{"compound": "tungsten disilicide", "space_group": "I4/mmm, tetragonal", "system": "self-supporting film (orientation (110), thickness 0.68 nm), 3 atomic planes, ordered array of 5.6 H adatoms per nm² on the upper surface, at 300 K, current flow in the [1-10] direction", "method": "r²SCAN", "remark": "not checked against measurements", "ballistic conductance per width (Fermi level shifted by -0.2 eV) [G₀/nm]": 5.81, "ballistic conductance per width (Fermi level shifted by -0.1 eV) [G₀/nm]": 5.07, "ballistic conductance per width (Fermi level shifted by +0.1 eV) [G₀/nm]": 2.91, "ballistic conductance per width (Fermi level shifted by +0.2 eV) [G₀/nm]": 3.42}
{"compound": "Al(NMe2)3 adsorbed on Ru(0001), with a quarter layer of O in hcp hollows (2×2)", "system": "molecularly adsorbed at 0.99 per nm²", "method": "r²SCAN+rVV10", "deformation energy of the surface [eV]": 0.17, "deformation energy of the adsorbate [eV]": 1.11, "interaction energy of the deformed adsorbate and surface [eV]": -4.56, "nonlocal dispersion term of the adsorption energy [eV]": -1.04}